* Zr₄CN₃ (R3̄m): the RPA on the bulk modulus (on r2SCAN's orbitals) RPA bulk modulus 259 GPa
* microcline (AlKSi₃O₈): DFT-r2SCAN incompressibility 64 GPa [experimental value: bulk modulus 55.4 GPa (microcline, 298 K, adiabatic, Voigt-Reuss-Hill average)]